First-principles data

According to PET-OMat-S (machine-learned potential), Mn at the Mo position (MnMo) in trigonal TiTa2Mo6 (#162) (1 in 18) has a substitution energy of 0.43 eV. At the HSE06 level, Ga at the Ge position (GaGe) (site 2 of 9) in monoclinic Sn2Ge9Si5 (#8) (1 in 27) shows a substitution energy of 0.18 eV.